Formula, Symmetry, Case, Theory, Remark, Result
amorphous Al2O3 sandwiched between TaN(001) electrodes with 4.8 additional O atoms/nm², -, Al atom (bonded to 4 O at 1.74 to 1.84 Å; 2.0 Å from the defect's centre; 4.0 Å into the amorphous Al2O3 from the electrode's outer plane) at an O vacancy (2.0 Å into the amorphous Al2O3 from the electrode's outer plane) in a stack, LAK ΔSCF on r²SCAN geometries, "atoms' shifts narrowly missed their lab check; one small model of the interface; the stack has a lower, rebuilt form; includes a wider rearrangement of the stack; the shift's zero is unsure by a few tenths of an eV; the frozen core made Al's shifts 12% off in test molecules", Al 2p XPS peak shift toward higher binding energy relative to the mean line of defect-free a-Al2O3 at 3–5.5 Å from the metal 0.08 eV
amorphous HfO2 on amorphous Al2O3, -, Al atom (bonded to 4 O at 1.81 to 2.06 Å; 1.7 Å from the defect's centre; at the interface) at an O vacancy (charge -2; 0.5 Å into the amorphous HfO2 from the interface) in a stack, PBEsol ΔSCF on HSE06 geometries, atoms' shifts narrowly missed their lab check; one small model of the interface; includes a wider rearrangement of the stack; the frozen core made Al's shifts 12% off in test molecules, "Al 2p core-level shift (CLS) referenced to the same atom in the defect-free cell -1.16 eV; Al 2p core-level shift in the initial-state approximation, with respect to the same atom in the absence of the defect -0.44 eV; final-state component of the Al 2p CLS vs. the same atom in the defect-free cell -0.72 eV"
non-crystalline Al2O3 confined between the (001) faces of two TiN electrodes, -, Al atom (bonded to 5 O at 1.82 to 2.11 Å and 1 N at 2.00 Å; bonded to the added O; 2.0 Å into the amorphous Al2O3 from the electrode's outer plane) at interstitial O (1.9 Å into the amorphous Al2O3 from the electrode's outer plane) in a stack, LAK ΔSCF on r²SCAN geometries, "atoms' shifts narrowly missed their lab check; one small model of the interface; the stack has a lower, rebuilt form; includes a wider rearrangement of the stack; the frozen core made Al's shifts 12% off in test molecules", Al 2p core-level shift (CLS) referenced to the same atom in the defect-free cell -0.53 eV
wurtzite AlN, P63mc, "Hf on Al's site next to interstitial N, charge 0, atom: Al with 5 N at 1.90 to 1.93 Å, 1.9 Å from the defect", r²SCAN ΔSCF, "such values missed their lab check, which had only other elements", "binding-energy shift of the Al 2p photoemission peak from its position in the defect-free material -0.18 eV; initial-state component of the aluminum 2p XPS chemical shift, referenced to the defect-free host -0.14 eV; screening contribution to the Al 2p binding-energy shift with respect to the pristine crystal -0.04 eV"
a-Al2O3/a-InGaZnO4 stack, -, Al atom (bonded to 4 O at 1.75 to 1.99 Å; 3.8 Å from the defect's centre; 2.9 Å into the amorphous Al2O3 from the interface) at an O vacancy with added F (charge +1; 0.9 Å into the amorphous Al2O3 from the interface) in a stack, PBEsol ΔSCF on HSE06 geometries, atoms' shifts narrowly missed their lab check; one small model of the interface; includes a wider rearrangement of the stack; atoms move off their sites; the frozen core made Al's shifts 12% off in test molecules, "core-level shift (CLS) of Al 2p from its mean binding energy inside the pristine (defect-free) amorphous Al2O3 0.88 eV; initial-state component of the Al 2p binding-energy shift, referenced to the average peak position inside the pristine a-Al2O3 0.83 eV; final-state relaxation component of the aluminum 2p photoemission shift from the average line inside the amorphous Al2O3 before the defect is introduced 0.05 eV"
anatase (titanium dioxide), -, "yttrium–aluminum complex (Y_Ti–Al_Ti), charge -2, atom: Al with 6 O at 1.85 to 1.94 Å, part of the defect", PBEsol ΔSCF on r²SCAN geometries, "such values missed their lab check, which had only other elements", Al 2p binding energy minus that of aluminum substituting for titanium in charge state -1 -0.17 eV
amorphous Al2O3 on (-201) β-Ga2O3, -, Al atom (bonded to 4 O at 1.80 to 1.87 Å; 1.9 Å from the defect's centre; 2.6 Å into the amorphous Al2O3 from the interface) at an O vacancy (charge 0; 1.0 Å into the amorphous Al2O3 from the interface) in a stack, PBEsol ΔSCF on HSE06 geometries, atoms' shifts narrowly missed their lab check; one small model of the interface; the glass has partly ordered; the frozen core made Al's shifts 12% off in test molecules, "core-level shift (CLS) of Al 2p from its mean binding energy inside the pristine (defect-free) amorphous Al2O3 -0.42 eV; initial-state component of the Al 2p binding-energy shift, referenced to the average peak position inside the pristine a-Al2O3 0.09 eV; final-state relaxation component of the aluminum 2p photoemission shift from the average line inside the amorphous Al2O3 before the defect is introduced -0.51 eV"
4H-silicon carbide, -, "chlorine–aluminum complex (Cl_C–Al_Si), 4H polytype, charge -2, on the C site with 4 Si at 1.88 to 1.90 Å and the Si site with 4 C at 1.88 to 1.89 Å, atom: Al with 3 C at 1.92 to 1.93 Å and 1 Cl at 2.23 Å, part of the defect", HSE06 ΔSCF on r²SCAN geometries, "such values missed their lab check, which had only other elements", Al 2p binding energy minus that of aluminum substituting for silicon in charge state -1 0.72 eV
Al2O3 on As-terminated In0.5Ga0.5As(001), -, "Al atom (bonded to 1 F at 1.70 Å and 4 O at 1.82 to 2.03 Å; bonded to the added F; 2.3 Å into the amorphous Al2O3 from the interface) at an As dangling bond (backed by one As, one Ga and one In) with added F (charge -2; at the interface) in a stack", HSE06 ΔSCF, atoms' shifts narrowly missed their lab check; one small model of the interface; the alloy is an ordered stand-in; the passivant doesn't stay bonded at the defect; the defect has rebonded away from its first site; the frozen core made Al's shifts 12% off in test molecules, Al 2p core-level shift (CLS) referenced to the same atom in the defect-free cell -1.21 eV
a-Al2O3/a-In3GaZn2O8 stack, -, Al atom (bonded to 3 O at 1.71 to 1.78 Å and 1 N at 1.89 Å; bonded to the added N; 0.5 Å into the amorphous Al2O3 from the interface) at an O vacancy with added N (charge +1; 0.1 Å into the amorphous In3GaZn2O8 from the interface) in a stack, PBEsol ΔSCF on HSE06 geometries, atoms' shifts narrowly missed their lab check; one small model of the interface; the frozen core made Al's shifts 12% off in test molecules, "core-level shift (CLS) of Al 2p from its mean binding energy inside the pristine (defect-free) amorphous Al2O3 0.27 eV; initial-state component of the Al 2p binding-energy shift, referenced to the average peak position inside the pristine a-Al2O3 0.46 eV; final-state relaxation component of the aluminum 2p photoemission shift from the average line inside the amorphous Al2O3 before the defect is introduced -0.19 eV"